1. PtGa2Al8 (C2/m): DFT-r2SCAN electrons per atom (filled shells, Al 3p) 2.0, band centre from the Fermi level (filled shells, Al 3p) -4.32 eV
2. Ba8PdAu2N (barium palladium gold nitride) (Cmmm, #65): DFT-r2SCAN electrons per atom (filled shells, Ba 5p) 6.0, band centre from the Fermi level (filled shells, Ba 5p) -14.40 eV, electrons per atom (filled shells, Pd 4d) 9.7, band centre from the Fermi level (filled shells, Pd 4d) -3.01 eV, electrons per atom (filled shells, Au 5d) 9.8, band centre from the Fermi level (filled shells, Au 5d) -4.82 eV
3. LaAlGeO5 (C2/c, #15): DFT-r2SCAN electrons per atom (filled shells, Ge 4s) 0.5, band centre from the valence band top (filled shells, Ge 4s) -7.47 eV, electrons per atom (filled shells, Ge 4p) 1.0, band centre from the valence band top (filled shells, Ge 4p) -4.44 eV, electrons per atom (filled shells, O 2p) 5.0, band centre from the valence band top (filled shells, O 2p) -2.54 eV
4. intermetallic LaCoGa (P2_1/c, #14): DFT-r2SCAN electrons per atom (filled shells, La 5d) 2.3, band centre from the Fermi level (filled shells, La 5d) -2.21 eV, electrons per atom (filled shells, La 4f) 0.3, band centre from the Fermi level (filled shells, La 4f) -1.28 eV, electrons per atom (filled shells, Co 3d) 7.9, band centre from the Fermi level (filled shells, Co 3d) -1.56 eV
5. intermetallic Ca6PdAg3 (P2_1/m, #11): DFT-r2SCAN electrons per atom (filled shells, Pd 4d) 9.7, band centre from the Fermi level (filled shells, Pd 4d) -2.92 eV, electrons per atom (filled shells, Ag 4d) 9.9, band centre from the Fermi level (filled shells, Ag 4d) -5.17 eV
6. double perovskite Ca2GaNbO6: DFT-r2SCAN electrons per atom (filled shells, Ga 4s) 0.5, band centre from the valence band top (filled shells, Ga 4s) -5.70 eV, electrons per atom (filled shells, Ga 4p) 0.7, band centre from the valence band top (filled shells, Ga 4p) -3.53 eV, electrons per atom (filled shells, Nb 4d) 2.6, band centre from the valence band top (filled shells, Nb 4d) -3.27 eV
7. C16H14F2O3S (P1, #1): r2SCAN+rVV10 electrons per atom (filled shells, S 3p) 2.7, band centre from the valence band top (filled shells, S 3p) -4.96 eV, electrons per atom (filled shells, F 2p) 5.2, band centre from the valence band top (filled shells, F 2p) -6.13 eV
8. AuBiAs (gold bismuth arsenide) (P3m1, #156): DFT-r2SCAN electrons per atom (filled shells, Au 5d) 9.5, band centre from the Fermi level (filled shells, Au 5d) -4.91 eV, electrons per atom (filled shells, Bi 6s) 1.9, band centre from the Fermi level (filled shells, Bi 6s) -10.86 eV, electrons per atom (filled shells, Bi 6p) 2.9, band centre from the Fermi level (filled shells, Bi 6p) -3.18 eV
9. TaNbGe (tantalum niobium germanide) (Fmmm, #69): DFT-r2SCAN electrons per atom (filled shells, Ge 4p) 2.9, band centre from the Fermi level (filled shells, Ge 4p) -4.32 eV
10. SrGeN2 (I-42d, #122): DFT-r2SCAN electrons per atom (filled shells, Ge 4s) 0.9, band centre from the valence band top (filled shells, Ge 4s) -9.87 eV, electrons per atom (filled shells, Ge 4p) 1.3, band centre from the valence band top (filled shells, Ge 4p) -3.80 eV, electrons per atom (filled shells, N 2p) 4.5, band centre from the valence band top (filled shells, N 2p) -2.09 eV
11. ordered FeTe0.75Se0.25 (P1, #1): r2SCAN+rVV10 electrons per atom (filled shells, Se 4p) 4.7, band centre from the valence band top (filled shells, Se 4p) -3.67 eV
12. intermetallic Y2Pd3ZnSn4 (P-4m2, #115): DFT-r2SCAN electrons per atom (filled shells, Y 4d) 2.0, band centre from the Fermi level (filled shells, Y 4d) -2.14 eV, electrons per atom (filled shells, Pd 4d) 9.4, band centre from the Fermi level (filled shells, Pd 4d) -3.48 eV, electrons per atom (filled shells, Zn 3d) 10, band centre from the Fermi level (filled shells, Zn 3d) -7.62 eV